Simulation summary

| Compound | Symmetry | System | Method | Remark | Result |
|---|---|---|---|---|---|
| La9In3O2 | P-3m1 | - | TM | - | density of states within about 0.4 eV of the Fermi level 0.966 states/eV per atom |
| Fe4PdNi7 | P-1 | - | DFT-LDA | - | density of states within about 0.4 eV of the Fermi level 1.137 states/eV per atom; spin polarisation near the Fermi level -48.50 %; largest spin moment on one atom 2.613 μB |
| Hf2TlC | P63/mmc | S(C), 12.5% S | OFR2 | - | density of states within about 0.4 eV of the Fermi level 0.303 states/eV per atom |
| Ba2Au3Sn4Ge | P-4m2 | neutral Ge(Sn) (site 1 of 3), 30-atom cell | r2SCAN meta-GGA | - | density of states within about 0.4 eV of the Fermi level 0.362 states/eV per atom |
| Nb2Al | I4/mcm | Zn substituting for Al, 1 in 16 | MS-B86bl | - | density of states within about 0.4 eV of the Fermi level 0.696 states/eV per atom |
| Mn23C6 | Fm-3m | - | vdW-DF-cx | doubtful | density of states within about 0.4 eV of the Fermi level 1.141 states/eV per atom; spin polarisation near the Fermi level 6.68 %; largest spin moment on one atom 1.758 μB |
| Ba2SrMg | P4/mmm | - | HSE06 hybrid DFT | - | density of states within about 0.4 eV of the Fermi level 1.033 states/eV per atom |
| cubic triiron tetraoxide | - | Cl(O), 1 in 16 | r2SCAN meta-GGA | - | density of states within about 0.4 eV of the Fermi level 0.445 states/eV per atom; spin polarisation near the Fermi level -99.88 %; net spin moment of the cell 55 μB; largest spin moment on one atom 3.983 μB |